* product-side complex on the gas-phase ligand-exchange pathway from MoF$_5$ + SiH$_2$Cl$_2$ to MoHF$_4$ + SiHCl$_2$F, S = 1/2: PBE0-D3(BJ)//ωB97X-D3(BJ) (remark: not checked against measurements) relative enthalpy ΔH at 298 K (isolated reactants taken as zero) -66.7 kJ/mol
* interstitial O defect in the near-interface region of an Al$_2$O$_3$/4H-SiC(0001) stack, 5.0 Å into 4H-SiC from interface 2, C face (000$\bar{1}$) of 4H-SiC against Al$_2$O$_3$, bonded to 1 C + 2 Si at charge +2 and to 3 Si at charge -2: HISS (remark: one site in one model; involves a charge that breaks a bond of the interface's own; the same calculation in HSE06 missed its lab check) defect level (0/-1) above E$_V$ of 4H-SiC 2.74 eV, defect level (-1/-2) above E$_V$ of 4H-SiC 3.58 eV
* wurtzite-type AlN with magnesium substituted on 16.7% and zirconium on 16.7% of the cation sites, (0001) epitaxial film, biaxial strain of +1%, alloy modelled by one Al$_{32}$Mg$_8$Zr$_8$N$_{48}$ SQS, spatially uniform P reversal passing through hexagonal BN-like layers: r2SCAN meta-GGA (remark: not checked against measurements) ΔE$_{sw}$ (switching barrier) 203.4 meV per formula unit, energy of the polarization-reversed state with respect to the starting state, for a fixed dopant arrangement -5.7 meV per formula unit, P$_{sp}$ (half the switching charge along c) 109.0 μC/cm²
* V2AlC in P63/mmc, Cl trapped at a vacancy of V: r²SCAN+rVV10 on rescaled r²SCAN geometries (remark: not checked against measurements) log10 of the vacancy concentration per host atom required to trap 50% of the Cl at 100 °C -50.2, log10 of the vacancy concentration per host atom required to trap 50% of the Cl at 400 °C -28.4, log10 of the vacancy concentration per host atom required to trap 50% of the Cl at 800 °C -18.3
* AlH2(N(CH3)3) adsorbed on Al/Ru-terminated RuAl(110): rev-vdW-DF2 net adsorbate charge (Bader partitioning of the electron density) 0.95 e, ΔWF on adsorption, 1.01 nm² per adsorbate -2.21 eV, highest adsorbate normal-mode frequency (harmonic approximation) 3045 cm-1
* amorphous indium gallium oxide with an atomic In:Ga ratio of 1:2, O atom (bonded to 3 In and 1 Ga; 3.28 Å from the defect) at an O vacancy (charge 0; the missing O was bonded to 1 In and 2 Ga; nearest metals Ga at 1.5 Å, In at 1.9 Å, Ga at 2.4 Å, In at 3.2 Å and Ga at 3.6 Å): HSE06 on r²SCAN geometries (remark: such values missed their lab check; a learned potential made the glass) C_Q (e²qQ/h) of ¹⁷O 2.98 MHz
* alpha-Ge, nearest-neighbor S$_\text{Ge}$–Sn$_\text{Ge}$ pair, spin-polarized, total moment 0 μB at charge state +2 and 1 μB at charge state +1: DD-r²SCAN (remark: such barriers missed their lab check, and real ones can be far lower) ΔE$_b$ for e⁻ capture (Marcus), initial charge state +2 1.43 eV, classical h⁺ capture barrier (CCD curve crossing, q$_{initial}$ = +1) 0.20 eV, nonradiative hole capture barrier in the Marcus approximation, charge state +1 before capture 0.29 eV
* clean InAs(001) β2(2×4), reaction GaCl3(g) → GaCl2* + Cl* (dissociative adsorption) at the two atoms of one dimer (bare As and bare As), top dimer, 2.96 nm² surface cell: transition-state theory on rev-vdW-DF2//r²SCAN+rVV10 (remark: r2SCAN+rVV10 missed its lab check on barriers; a lower path may exist) log₁₀ of the rate of crossing the barrier from the gas, per free site, in s⁻¹, at p = 1 Torr and T = 400 °C -0.5, log₁₀ of the rate of crossing the barrier from the gas, per free site, in s⁻¹, at p = 1 Torr and T = 550 °C 0.0, log₁₀ of the rate of crossing the barrier from the gas, per free site, in s⁻¹, at p = 1 Torr and T = 700 °C 0.3, base-10 logarithm of the rate constant (s⁻¹) at 400 °C, with the adsorbed state as the initial state 0.5, base-10 logarithm of the rate constant (s⁻¹) at 550 °C, with the adsorbed state as the initial state 2.9, base-10 logarithm of the rate constant (s⁻¹) at 700 °C, with the adsorbed state as the initial state 4.5
* the reaction Ni(PF3)3* → Ni(PF3)2* + PF3* on Ni/Si-terminated NiSi(010) (axes b < a < c): rev-vdW-DF2 (remark: this method puts whole depositions too far uphill; the surface itself rearranges) reaction energy at infinite separation of the adsorbed species -0.53 eV
* wurtzite GaN in P6$_3$mc, nearest-neighbor S$_\text{N}$–v$_\text{Ga}$ pair, charge -1, spin 1/2, about C1 symmetry, nucleus: Ga with 4 N at 1.92 to 1.95 Å, 1.94 Å from the atom with the most spin: HSE06 hybrid DFT e²qQ/h for ⁶⁹Ga 12.4 MHz, asymmetry of the EFG tensor 0.88, N↑ − N↓ in the atom's Voronoi cell -0.003 electrons, s-orbital spin population in the atom's PAW sphere -0.005 electrons, p-orbital spin population in the atom's PAW sphere -0.011 electrons, d-projected spin magnetization within the atom's PAW sphere 0.010 electrons
* AlN(0001):H, reaction GaCl(g) + H* → GaHCl* (insertion in a surface bond) at a surface Al atom, 75% H coverage of the top-layer atoms, lateral cell area 1.00 nm²: transition-state theory on ωB97M-V//r²SCAN+rVV10 (remark: not checked against measurements; a lower path may exist; other bonds change too) log₁₀ of the rate of crossing the barrier from the gas, per free site, in s⁻¹, at p = 1 Torr and T = 1100 °C 0.4, log₁₀ of the rate of crossing the barrier from the gas, per free site, in s⁻¹, at p = 1 Torr and T = 1350 °C 0.7, log₁₀ of the rate of crossing the barrier from the gas, per free site, in s⁻¹, at p = 1 Torr and T = 1600 °C 0.9
* elementary step AlBr$_2$Cl* → AlBrCl* + Br* on D0₂₃-type ZrAl$_3$(110) with Al termination: RPBE//rev-vdW-DF2 E$_{TS}$ − E$_{IS}$, with the adsorbed reactant as initial state 0.05 eV, transition-state energy relative to the gas-phase reactant -1.38 eV
* mixed H/F-terminated Si(111) obtained by exchanging 5.2 H per nm² for F on the fully H-capped top Si atoms, one impact of a neutral 25 eV Ar atom, 0° incidence (along the normal), aimed 0.1 Å from the top Si atom, passing an H 1.5 Å above the top at 0.10 Å and an Si at the top at 0.10 Å, slab temperature 0 K, depths from the uppermost host atom, positive into the slab: r²SCAN molecular dynamics (remark: one trajectory, not a mean) lattice kinetic energy of the slab at time 332.2 fs 2.42 eV
* Re in P63/mmc, Mn migration by the vacancy mechanism, on Re's site, paired with a vacancy of Re: RPBE on r²SCAN geometries magnetic moment of Mn at the transition state 1.69 Bohr magnetons
* clean Ga-adatom GaN(0001)-(2×2) surface, neutral Y atom on Ga's site, surface supercell of 1.05 nm²: rev-vdW-DF2//r²SCAN+rVV10 (remark: r2SCAN+rVV10 missed its lab check; includes a rearrangement of the surface) segregation energy E(adatom-bearing top-layer site) − E(atomic layer 5) -0.29 eV, ΔE$_{seg}$, 5th atomic layer → threefold outermost-layer site (< 0 if favourable) -1.67 eV, segregation energy from the fifth to the third atomic layer (negative if favorable) -0.09 eV
* a shorted capacitor of polar (Pca21) ZrO2 (001) between Si-ended WSi2(001) electrodes, 8 cation planes thick, tetragonal WSi2 strained to fit the film, abrupt single-domain model, polarization counted from cubic fluorite, polarized from bottom to top, with one O moved from the film's outermost layer into the electrode at the bottom interface, one per 53 Å², neutral cell: LDA on r²SCAN+rVV10 geometries (remark: the same calculation in r2SCAN+rVV10 missed its lab check) energy to remove that O from the film and insert it into the electrode 3.29 eV